Calculations on F2InMoO [P4/mmm, #123] with r²SCAN yield a near-Fermi-level density of states (DOS, window half-width ≈ 0.2 eV) of 0.499 states/eV per atom.
Calculations on LaO6Sr2W [C2/m, #12] (+1% equibiaxial strain in (001)) with r²SCAN yield a near-Fermi-level density of states (DOS, window half-width ≈ 0.2 eV) of 0.446 states/eV per atom, a strain energy of 1.319 meV per atom and a half-trace of the in-plane stress tensor (compression negative) of 1.516 GPa.
With v2-sregTM, we obtain for VTi2S2Se4 [P3m1] a near-Fermi-level density of states (DOS, window half-width ≈ 0.2 eV) of 0.247 states/eV per atom, a spin polarization near the Fermi level of 1.68 % and a largest on-site spin moment of 1.038 μB.
With HSEsol, we obtain for CoSc2O [R-3m] a near-Fermi-level density of states (DOS, window half-width ≈ 0.2 eV) of 0.448 states/eV per atom and a ⟨vF⟩ of 4.598 10⁵ m/s.
With optB88-vdW, we obtain for ordered LaZn1.5Hg2.5 [C2, #5] a near-Fermi-level density of states (DOS, window half-width ≈ 0.2 eV) of 0.526 states/eV per atom.
With MS2, we obtain for A15 Nb3Ge [Pm-3n] (-1% biaxial strain in the (111) plane) (remark: doubtful: the cells may differ in a second way, such as a distortion that only some of them made, so their differences needn't come from the stated change) a near-Fermi-level density of states (DOS, window half-width ≈ 0.2 eV) of 1.291 states/eV per atom.
With r²SCAN+rVV10, we obtain for AgCuSe6 [C2/m, #12] (-2% equibiaxial strain in (100)) a near-Fermi-level density of states (DOS, window half-width ≈ 0.2 eV) of 0.348 states/eV per atom, a strain energy of 3.318 meV per atom and a half-trace of the in-plane stress tensor (compression negative) of -1.032 GPa.
With HSE, we obtain for CrPd6Pt [P4/mmm, #123] a near-Fermi-level density of states (DOS, window half-width ≈ 0.2 eV) of 0.702 states/eV per atom, a spin polarization near the Fermi level of 57.52 % and a largest on-site spin moment of 3.680 μB.
Calculations on NbSbTaZr [I4/mmm, #139] with r²SCAN+D3(BJ)-ATM yield a near-Fermi-level density of states (DOS, window half-width ≈ 0.2 eV) of 0.633 states/eV per atom.
Calculations on BaSrNi2Sn2 [Cm] with DFT-LDA yield a near-Fermi-level density of states (DOS, window half-width ≈ 0.2 eV) of 0.596 states/eV per atom.
Calculations on AsSe4Ti [P2/m, #10] (same cell size and shape as TiAsS4) with rev-vdW-DF2 yield a near-Fermi-level density of states (DOS, window half-width ≈ 0.2 eV) of 0.418 states/eV per atom.
With r²SCAN, we obtain for CSi8Sn [R3m, #160] (-0.8% strain applied along the [11-20] axis) a near-Fermi-level density of states (DOS, window half-width ≈ 0.2 eV) of 0.105 states/eV per atom, a strain energy of 0.388 meV per atom and a σ_uniaxial (tensile > 0) of -0.937 GPa.
With GGA-PBEsol, we obtain for IrRu7W2 [P3m1, #156] a near-Fermi-level density of states (DOS, window half-width ≈ 0.2 eV) of 0.833 states/eV per atom.
Calculations on Ag2AuSe2 [C2/m, #12] (same cell size and shape as AuAg2S2) with DFT-LDA yield a near-Fermi-level density of states (DOS, window half-width ≈ 0.2 eV) of 0.417 states/eV per atom.
With WC, we obtain for Nb3Al2 [P4/mbm] (at 10 GPa) a near-Fermi-level density of states (DOS, window half-width ≈ 0.2 eV) of 0.388 states/eV per atom.
With r²SCAN, we obtain for Au2Nb3 [I4/mmm, #139] a near-Fermi-level density of states (DOS, window half-width ≈ 0.2 eV) of 0.650 states/eV per atom.
Calculations on Co3NiPd4 [Pmm2, #25] (+1% [010] uniaxial strain, lateral dimensions fixed) with HSE12s yield a near-Fermi-level density of states (DOS, window half-width ≈ 0.2 eV) of 0.334 states/eV per atom, a spin polarization near the Fermi level of -37.83 % and a largest on-site spin moment of 2.666 μB.
With HSE, we obtain for ordered Sc0.5In0.5BN2 [P4/mmm, #123] a near-Fermi-level density of states (DOS, window half-width ≈ 0.2 eV) of 0.118 states/eV per atom.
Calculations on CaIn4V2 [I4/mmm, #139] with DFT-LDA (remark: not the ground state) yield a near-Fermi-level density of states (DOS, window half-width ≈ 0.2 eV) of 0.901 states/eV per atom, a spin polarization near the Fermi level of -2.52 % and a largest on-site spin moment of 0.125 μB.
With r²SCAN, we obtain for CrCo2Ge [P4/mmm] (+0.8% biaxial strain in the (110) plane) a near-Fermi-level density of states (DOS, window half-width ≈ 0.2 eV) of 0.406 states/eV per atom, a ⟨vF⟩ of 2.975 10⁵ m/s, a spin polarization near the Fermi level of 77.50 %, a largest on-site spin moment of 2.314 μB, a strain energy of 1.253 meV per atom and a half-trace of the in-plane stress tensor (compression negative) of 2.264 GPa.
With r²SCAN, we obtain for Ca2HfIr4Nb3 [C222, #21] (at 4 GPa) a near-Fermi-level density of states (DOS, window half-width ≈ 0.2 eV) of 0.348 states/eV per atom.
Calculations on Al5Ni3RhRu [P4mm, #99] with DFT-LDA yield a near-Fermi-level density of states (DOS, window half-width ≈ 0.2 eV) of 0.441 states/eV per atom.
Calculations on AgHfPd [I4mm, #107] with r²SCAN+rVV10 yield a near-Fermi-level density of states (DOS, window half-width ≈ 0.2 eV) of 0.340 states/eV per atom and a ⟨vF⟩ of 5.681 10⁵ m/s.
Calculations on RuFe2ZnC [P4/mmm] (+2.4% uniaxial strain along [001]) with WC yield a near-Fermi-level density of states (DOS, window half-width ≈ 0.2 eV) of 0.633 states/eV per atom, a spin polarization near the Fermi level of -57.21 %, a largest on-site spin moment of 1.760 μB, a strain energy of 8.561 meV per atom and a σ_uniaxial (tensile > 0) of 10.28 GPa.
With r²SCAN, we obtain for CaCuAsF [P4/nmm] (remark: doubtful) a near-Fermi-level density of states (DOS, window half-width ≈ 0.2 eV) of 0.350 states/eV per atom.
Calculations on Ni4Pd3Pt [I4/mmm, #139] (+1.5% equibiaxial strain in (001)) with r²SCAN yield a near-Fermi-level density of states (DOS, window half-width ≈ 0.2 eV) of 1.176 states/eV per atom, a spin polarization near the Fermi level of -76.92 % and a largest on-site spin moment of 0.894 μB.
With HSE, we obtain for Pd2CuGa [P4/mmm] a near-Fermi-level density of states (DOS, window half-width ≈ 0.2 eV) of 0.153 states/eV per atom and a ⟨vF⟩ of 7.314 10⁵ m/s.
With PBEsol+SOC, we obtain for 4H-silver [P6_3/mmc, #194] (+1% strain applied along the [11-20] axis) a near-Fermi-level density of states (DOS, window half-width ≈ 0.2 eV) of 0.279 states/eV per atom and a ⟨vF⟩ of 13.47 10⁵ m/s.
With DFT-LDA, we obtain for Co2FeNi [I-4m2, #119] a near-Fermi-level density of states (DOS, window half-width ≈ 0.2 eV) of 1.000 states/eV per atom, a ⟨vF⟩ of 2.767 10⁵ m/s, a spin polarization near the Fermi level of -26.92 %, a Hill shear modulus of 118.2 GPa, a modulus of elasticity (Hill average) of 305.6 GPa and a C11 of 323.7 GPa.
With r²SCAN+rVV10, we obtain for Mo3Mg [Pm-3n] a near-Fermi-level density of states (DOS, window half-width ≈ 0.2 eV) of 0.768 states/eV per atom.
Calculations on CeIrAl4Si2 [P4/mmm] with rVV10 (remark: doubtful: the average over energy may be far from the value at the Fermi level itself, and can even change the other way) yield a near-Fermi-level density of states (DOS, window half-width ≈ 0.2 eV) of 0.859 states/eV per atom.
Calculations on Ga5RhU [P4/mmm, #123] (+2.4% strain applied along the [100] axis) with GGA-PBEsol yield a near-Fermi-level density of states (DOS, window half-width ≈ 0.2 eV) of 0.637 states/eV per atom, a strain energy of 6.101 meV per atom and a σ_uniaxial (tensile > 0) of 4.599 GPa.